| compound | theory | remark | fraction of Al with CN = 4 [%] | fraction of Al with CN = 5 [%] | fraction of Al with CN = 6 [%] |
|---|---|---|---|---|---|
| 3:1:2 amorphous In-Al-Zn oxide (In:Al:Zn atomic ratio) | DFT (r2SCAN) | a learned potential made the glass; not checked against measurements | 86 | 12 | 2 |